First-principles data

Formula  Symmetry  System  Functional  Remark  Surface energy γ [J/m2]
AlCu<sub>4</sub>WTi<sub>2</sub>  P2<sub>1</sub>/m  (010) surface, t<sub>film</sub> = 8.3 Å  rev-vdW-DF2  doubtful: it includes the strain energy of another functional's geometry  2.14